compound, space group, case, functional, result
In3AlP4, #121, temperature: 300, r2SCAN, "lattice thermal conductivity along the most conductive direction at 300 K (BTE, r2SCAN) 35.63 W/mK; average LTC at 300 K excluding isotope scattering, from r2SCAN Boltzmann transport calculations 35.19 W/mK; four-phonon scattering rate of heat-carrying phonons normalized to their total rate at 300 K (Boltzmann equation, r2SCAN functional) 15.5 %; MFP below which phonons contribute 50% of κ_lat at 300 K (r²SCAN, BTE) 585.8 nm; a-axis lattice thermal conductivity at 300 K (r2SCAN, phonon BTE) 35.63 W/mK; b-axis κ_l at T = 300 K obtained by solving the BTE with the r²SCAN functional 35.63 W/mK"
LaPtBr, #198, -, r2SCAN, rigidity modulus 7 GPa; Young's modulus (Y) 19 GPa